Simulation summary

CCSD(T) at the basis limit run on the insertion of Al(CH3) into H3Si-SiH2Cl finished: ΔE‡ for insertion = 65.54 kJ mol⁻¹, energy of reaction = -111.73 kJ mol⁻¹, singlet–triplet separation of the inserting reagent = 205.22 kJ mol⁻¹